DFT results

amorphous SiO2 of ordinary density, built by bond switching, reaction Si-O + HCl → Si-Cl + H-O of one molecule with one Si-O bond, at one 1.62 Å bond picked for a low transition state, with the attacked Si bonded to 4 O, and the leaving O to 2 Si at an angle of 122° to the bond | r²SCAN+rVV10 (remark: the glass is a bond-switching model) | zero-point energy correction to the pre-reaction complex energy (relative to the free gas and the empty glass) 0.06 eV
Si2CN4 [Aea2], Fe_i, with chemical potentials relative to the elements of -0.31 eV for Fe | r²SCAN with HSE06 band edges (remark: a lower state may be missing; the host itself is unstable; the chemical potentials are unsure; not checked against measurements) | formation energy E_f of the defect with charge +2 for a Fermi level at the top of the valence band -1.73 eV | formation energy E_f of the defect with charge +1 for a Fermi level at the top of the valence band 0.15 eV | formation energy E_f of the defect with charge 0 for a Fermi level at the top of the valence band 3.19 eV | formation energy E_f of the defect with charge -1 for a Fermi level at the top of the valence band 6.81 eV | formation energy E_f of the defect with charge -2 for a Fermi level at the top of the valence band 11.27 eV | defect formation energy at mid-gap 3.04 eV